Computed values

Within DFT (r2SCAN), CsLaS2 in R3m is found to have a static dielectric constant of 12.2.